Simulation summary

Ga<sub>3</sub>V<sub>5</sub> in I-4m2, tetragonal
functional: HSE06
electronic DOS in a window of about ±0.4 eV centered on the Fermi energy: 0.434 states/eV per atom

FMnO<sub>3</sub>Sr<sub>2</sub> in P4/nmm, tetragonal
functional: LDA
remark: not the ground state
electronic DOS in a window of about ±0.4 eV centered on the Fermi energy: 0.182 states/eV per atom
spin polarisation near the Fermi level: 77.98 %
largest local spin magnetic moment μ<sub>spin</sub>: 3.398 Bohr magnetons

Ir<sub>3</sub>V in Pm-3m, cubic, point defect Ti<sub>Ir</sub>, 1 in 24
functional: HSE12s
electronic DOS in a window of about ±0.4 eV centered on the Fermi energy: 0.391 states/eV per atom

body-centered cubic columbium
functional: r2SCAN
electronic DOS in a window of about ±0.4 eV centered on the Fermi energy: 1.418 states/eV per atom

Ga<sub>2</sub>Pt<sub>9</sub>Y in P4/mmm, tetragonal, neutral point defect V<sub>Ga</sub>, 24-atom cell
functional: r2SCAN+SOC
electronic DOS in a window of about ±0.4 eV centered on the Fermi energy: 0.688 states/eV per atom

D022 Pt<sub>3</sub>V, point defect Fe<sub>Pt</sub> (site 2 of 2), 1 in 24
functional: PBEsol
remark: doubtful: the cells may be in different spin or electronic states, so their differences needn't come from the stated change
electronic DOS in a window of about ±0.4 eV centered on the Fermi energy: 0.930 states/eV per atom
spin polarisation near the Fermi level: 25.02 %
total spin moment m<sub>s</sub> of the cell: 1.468 Bohr magnetons
largest local spin magnetic moment μ<sub>spin</sub>: 2.616 Bohr magnetons

CaMg4Ag2 in P42/mnm, neutral Ca vacancy, 28-atom cell
functional: optPBE-vdW
electronic DOS in a window of about ±0.4 eV centered on the Fermi energy: 0.416 states/eV per atom

As<sub>2</sub>Hf<sub>6</sub>Pd in P31m, trigonal, point defect Y<sub>Hf</sub> (4-fold site), 1 in 18
functional: r2SCAN
electronic DOS in a window of about ±0.4 eV centered on the Fermi energy: 0.566 states/eV per atom

HfS<sub>2</sub>SeTaTe<sub>5</sub>Ti<sub>2</sub> in Pm, monoclinic
functional: mBEEF
electronic DOS in a window of about ±0.4 eV centered on the Fermi energy: 0.432 states/eV per atom

V<sub>8</sub>W<sub>5</sub> in R-3m, rhombohedral, neutral point defect v<sub>V</sub> (14-fold site), 52-atom cell
functional: HSE06
electronic DOS in a window of about ±0.4 eV centered on the Fermi energy: 0.530 states/eV per atom

ZrRhAs in Pnma
functional: r2SCAN
remark: doubtful: the average over energy may be far from the value at the Fermi level itself, and can even change the other way
electronic DOS in a window of about ±0.4 eV centered on the Fermi energy: 0.261 states/eV per atom

C<sub>4</sub>NbTa<sub>2</sub>V in I-4m2, tetragonal, neutral vanadium antisite on the tantalum site (site 1 of 2), 32-atom cell
functional: HSEsol
electronic DOS in a window of about ±0.4 eV centered on the Fermi energy: 0.320 states/eV per atom

GeBiSbTe4 in P2, #3, neutral point defect Sb_i, cell size N_atoms = 28
functional: PBEsol
electronic DOS in a window of about ±0.4 eV centered on the Fermi energy: 0.351 states/eV per atom

AsSc<sub>3</sub>Te in P2<sub>1</sub>/m, monoclinic, point defect In<sub>Sc</sub> (12-fold site), 1 in 18
functional: PBEsol
electronic DOS in a window of about ±0.4 eV centered on the Fermi energy: 0.772 states/eV per atom

InPd<sub>2</sub>Sb in P-6m2, hexagonal, point defect Sn<sub>In</sub>, 1 in 8
functional: N12
electronic DOS in a window of about ±0.4 eV centered on the Fermi energy: 0.493 states/eV per atom

copper germanium sulphide in Imm2, orthorhombic, point defect Cd<sub>Cu</sub>, 1 in 10
functional: PBEsol
electronic DOS in a window of about ±0.4 eV centered on the Fermi energy: 0.143 states/eV per atom

Ba8ZnGa2 in P-1
functional: PBEsol
electronic DOS in a window of about ±0.4 eV centered on the Fermi energy: 1.019 states/eV per atom

Ba3Mg2Zn in P4/mmm, neutral Ba-on-Mg antisite, 24-atom cell
functional: LDA
electronic DOS in a window of about ±0.4 eV centered on the Fermi energy: 0.885 states/eV per atom

VNbO4 in Pbcn, Ni substituting for V, 1 in 8
functional: r2SCAN
electronic DOS in a window of about ±0.4 eV centered on the Fermi energy: 0.189 states/eV per atom
spin polarisation near the Fermi level: 98.13 %
total spin moment m<sub>s</sub> of the cell: 15 Bohr magnetons
largest local spin magnetic moment μ<sub>spin</sub>: 1.626 Bohr magnetons

AlCo<sub>3</sub>Cu<sub>4</sub> in P3m1, trigonal, point defect Mn<sub>Cu</sub> (site 3 of 4), 6.25% Mn
functional: OFR2
electronic DOS in a window of about ±0.4 eV centered on the Fermi energy: 0.612 states/eV per atom
spin polarisation near the Fermi level: -47.40 %
total spin moment m<sub>s</sub> of the cell: 24.12 Bohr magnetons
largest local spin magnetic moment μ<sub>spin</sub>: 3.543 Bohr magnetons

Ag<sub>3</sub>Hf in P4/nmm, tetragonal, neutral point defect V<sub>Ag</sub> (site 2 of 3), 32-atom cell
functional: PBEsol
electronic DOS in a window of about ±0.4 eV centered on the Fermi energy: 0.356 states/eV per atom

AgBaGe<sub>2</sub>Mg in I-4m2, tetragonal, point defect Zn<sub>Ge</sub>, 1 in 18
functional: r2SCAN
electronic DOS in a window of about ±0.4 eV centered on the Fermi energy: 0.274 states/eV per atom

C<sub>7</sub>Ta<sub>3</sub>Ti<sub>2</sub>V<sub>2</sub> in R-3m, rhombohedral
functional: r2SCAN+D3(BJ)
electronic DOS in a window of about ±0.4 eV centered on the Fermi energy: 0.337 states/eV per atom

Ca<sub>2</sub>Ga<sub>4</sub>SnZn<sub>3</sub> in C222, orthorhombic, point defect Cd<sub>Zn</sub> (8-fold site), 1 in 9
functional: AM05
electronic DOS in a window of about ±0.4 eV centered on the Fermi energy: 0.258 states/eV per atom